First-principles data

| Compound | Space group | Case | experiment | Theory | Remark | Result |
|---|---|---|---|---|---|---|
| C15 Fe₂Zr | Fd-3m, no. 227 | - | ordered moment = 1.56 μB (MgCu2 type, for Fe) | MS2 | - | near-Fermi-level density of states (DOS, window half-width ≈ 0.2 eV) 0.645 states/eV per atom; spin polarization around the Fermi energy -4.03 %; highest spin magnetic moment among all atomic sites 2.086 μB |
| InAl2Sb3 | Imm2 | +1.5% shear strain between [010] and [100] | - | r²SCAN | - | avg. NN distance rNN 2.697 Å; minimum first-shell distance around Sb 2.672 Å; distance from antimony to the furthest atom in its first coordination sphere 2.837 Å |
| La₂Pt₃ZnSb₄ (lanthanum platinum zinc antimonide) | P-4m2, no. 115 | - | - | HSE | doubtful: it includes the strain energy of another functional's geometry | ΔHf -1.0 eV/atom |
| InAlPSb | P3m1 | on the lattice of InGaPSb | - | GW (G0W0@HSE06) | - | calculated energy band gap 1.0 eV |
| Ti3PtS8 | P-3m1 | on the lattice of Hf3PtS8 | - | rev-vdW-DF2 | - | calculated energy band gap 0.2 eV |
| ordered Mg₀.₅Zn₀.₅Se | P4/mmm, no. 123 | - | - | WC | without LO-TO splitting | ω_max(Γ) 240 1/cm |
| In₂MoWN₆ (indium molybdenum tungsten nitride) | R3, no. 146 | - | - | LDA | - | harmonic average of the effective mass of holes over crystal directions 0.912 m_e |
| KAgO₂ (potassium silver oxide) | Pmmm, no. 47 | - | - | CAM-B3LYP | - | calculated energy band gap 5.5 eV |
| epsilon-tellurium(IV) iodide | - | +1.5% uniaxial deformation along [001] | - | LDA | - | me* 1.18 m_e |
| Be₂SnGeBi₄ | I-4, no. 82 | - | - | MACE-MPA-0 (machine-learned potential) | - | bulk modulus B 43 GPa |
| LiSc4Ir2 | R-3m | - | - | rVV10 | - | near-Fermi-level density of states (DOS, window half-width ≈ 0.2 eV) 0.874 states/eV per atom |
| InGa₄AlN₆ (indium gallium aluminum nitride) | P3, no. 143 | -0.5% uniaxial deformation along [0001] | - | r²SCAN | - | median optical excitation energy 7.957 eV; energy relative to the unstrained structure 0.346 meV atom⁻¹; σ (uniaxial, tension positive) -1.634 GPa |
| Al₄SiO₈ | C2/m, no. 12 | biaxial ε∥ = -1.2%, (001) plane | - | HSE | - | distance from silicon to the furthest atom in its first coordination sphere 1.838 Å; strain perpendicular to the (001) plane 0.723 % |
| Ge₂S₂SeTe | Pm, no. 6 | - | - | rev-vdW-DF2 | - | ΔHf -0.1 eV/atom |
| BaSrAl₄Ge₄ (barium strontium aluminum germanide) | Cmmm, no. 65 | +1.5% [100]/[001] shear strain | - | GGA-PBEsol | - | avg. NN distance rNN 2.752 Å; minimum first-shell distance around Ge 2.596 Å; distance from germanium to the furthest atom in its first coordination sphere 2.608 Å |
| C₈H₆N₂O₂Te₄ | P-1, no. 2 | biaxial ε∥ = +2%, (010) plane | - | HSEsol | doubtful: the k-mesh, or the interpolation on it, may be too coarse | calculated energy band gap 0.2 eV |